Calculated properties

compound; space group; system; theory; remark; γ_surf [J/m^2]
rhombohedral Ge7 Mg1 Sn6 Te14(011̄2) slab; No. 146; -; r²SCAN+rVV10; -; 0.41
thallium indium sulfide-II(0001) slab; -; -; GGA-PBEsol; -; 0.19
TaRu3C; Pm-3m; (100) surface; r²SCAN+rVV10; -; 2.21
monoclinic Hg5 Mg1 S6(110) slab; No. 5; -; r²SCAN; -; 0.23
Cr2C; Pbcn; (102) surface; r²SCAN; -; 2.45
trigonal B2 Ba3 O12 Ti3(101̄1) slab; No. 157; -; r²SCAN; -; 1.07
triclinic Cd1 Ga3 P5 Sn1(111̄) slab; No. 1; -; r²SCAN+rVV10; may be polar; 1.05
monoclinic Ag1 Na2 Sb2(311̄) slab; No. 12; -; r²SCAN+rVV10; -; 0.53
cubic As1 K2 Te3 Tl1(310) slab; No. 198; -; r²SCAN+rVV10; -; 0.31
hexagonal O9 Si4 Sr1(101̄1) slab; No. 188; -; r²SCAN; perhaps lowered by a distortion; 1.37
cubic Co1 Sc1 Te1(331) slab; No. 216; without spin polarization; r²SCAN; may be polar; 1.39
rhombohedral H12 Ir1 Na1 Ru1 Y2(112̄0) slab; No. 160; -; r²SCAN; -; 0.79
rhombohedral Bi1 O3 Tm1(101̄0) slab; No. 161; -; r²SCAN; -; 1.02
Tb4FeCr3O12; P21/c; (41-1) surface; r²SCAN+rVV10; -; 1.86
trigonal As2 Cd2 Mg1(101̄2) slab; No. 164; -; r²SCAN+rVV10; -; 0.67
tetragonal Al1 As4 Ga7 Sb4(102) slab; No. 111; -; r²SCAN+rVV10; -; 0.74
hexagonal In1 Pt1 Sc1(112̄1) slab; No. 189; -; r²SCAN; -; 1.24
rhombohedral Cr1 Mn1 Si1 V2(0001) slab; No. 160; -; r²SCAN; may be polar; 2.39
tetragonal Bi1 In4 Te2(321) slab; No. 141; -; r²SCAN+rVV10; -; 0.38
rhombohedral As1 In1 Si1 Sn1(112̄6) slab; No. 160; -; r²SCAN+rVV10; -; 0.92
TaBeB; P63/mmc; (10-13) surface; r²SCAN; -; 3.67
FePtSb6; Pn-3; (201) surface, no spin; r²SCAN; may be polar; 1.02
orthorhombic B4 Mo1 Tc1(001) slab; No. 59; -; r²SCAN; -; 2.98
hexagonal Mo1 U4 W1(101̄1) slab; No. 191; -; LDA; -; 2.68
orthorhombic Al2 Ga4 P4 S3(172) slab; No. 31; -; r²SCAN; may be polar; 0.83
alpha-PbO2-type magnesium difluoride(001) slab; -; -; r²SCAN; -; 0.90
AlS; R3m; (0001) surface; r²SCAN+rVV10; -; 0.12
tetragonal Ba1 Li2 Se4 Si1(100) slab; No. 121; -; r²SCAN+rVV10; -; 0.54
Fe4RuSi5; P4/mmm; (110) surface, no spin; r²SCAN; -; 1.69
Ca6La6ScGa6Al6Hf6SbO48; R-3; (10-11) surface; r²SCAN; perhaps lowered by a distortion; 1.46
orthorhombic As1 Ga1 Si4(014) slab; No. 19; -; r²SCAN; -; 1.14
cubic Al2 Be1 Se4(111) slab; No. 227; -; r²SCAN; may be polar; 0.90